Simulation summary

According to r²SCAN+rVV10, a single Cu adatom on Al(111) with Ge in a quarter of its top layer (remark: this method missed its lab check on metal adatoms; the added element's arrangement is assumed; one such structure, met by chance) has an adsorption energy referenced to the free atom, for the incorporated or reconstructed state of -4.265 eV. According to r²SCAN+rVV10, Pt/Ag(111) (single adatom, B step, triangular microfacet) (remark: this method missed its lab check on metal adatoms; one such structure, met by chance) has an adsorption energy referenced to the free atom, for the incorporated or reconstructed state of -5.696 eV.